DFT results

Q: What does ωB97X-D3(BJ) give for the post-reactive complex for VCl$_4$ + Al(C$_2$H$_5$)$_3$ → V(C$_2$H$_5$)Cl$_3$ + Al(C$_2$H$_5$)$_2$Cl (ligand exchange, gas phase) (multiplicity: doublet)?
A: The Mayer bond order of the additional Cl–Al bond between the two reactants is 0.61, the q$_{Hirshfeld}$ (first reactant fragment) is -0.16 e and the excess of spin-up over spin-down electrons on the first reactant's atoms is 1.06.